Formula & Space group & Case & Functional & Remark & Result & experiment \\
\hline
Zr$_{6}$SiAs$_{2}$ & P-62m, no. 189 & - & r²SCAN & - & elastic constant C33 218.5 GPa; elastic constant C44 83.96 GPa; Poisson's ratio (Hill average) 0.261; longitudinal speed of sound in a polycrystal 5.901 km/s; transverse speed of sound in a polycrystal 3.354 km/s; elastic Debye temperature 410.0 K & - \\
pyrite-type PtP2 & Pa-3 & - & r²SCAN & - & lattice constant a 5.722 Å; density 9.111 g/cm³; mean distance to the nearest neighbour 2.252 Å & a = 5.696 Å (pyrite type), density 9.01 g/cm³ \\
Cs$_{4}$Sn$_{2}$Cl$_{4}$IBr$_{3}$ & Amm2, no. 38 & - & r²SCAN & - & energy of formation -1.7 eV per atom & - \\
TaNb$_{2}$Ni$_{2}$Al$_{7}$ & Cm, no. 8 & - & BEEF-vdW & - & energy of formation -0.3 eV per atom & - \\
Ta5VCr2 & I4/mmm & +4.5% biaxial strain in the (110) plane, other dimensions held & HSEsol & doubtful: the average over energy may be far from the value at the Fermi level itself, and can even change the other way & density of states within about 0.2 eV of the Fermi level 0.901 states/eV per atom & - \\
MnCr$_{2}$Co$_{3}$ & C2/m, no. 12 & keeping the MnPt$_{2}$Co$_{3}$ lattice & HSE & - & density of states within about 0.2 eV of the Fermi level 0.497 states/eV per atom; spin polarisation near the Fermi level 4.10 %; largest spin moment on one atom 4.075 μB & - \\
Ga$_{2}$Al$_{2}$BP$_{5}$ & R3m, no. 160 & - & r²SCAN & - & density 3.194 g/cm³; mean distance to the nearest neighbour 2.241 Å; lattice constant a 3.745 Å; lattice constant c 46.12 Å; mean distance from the P site to its first shell of neighbours 2.295 Å & - \\
SrTi$_{2}$HfO$_{6}$ & P4/mmm, no. 123 & - & GGA-PBEsol & - & volume 11 Å³ per atom & - \\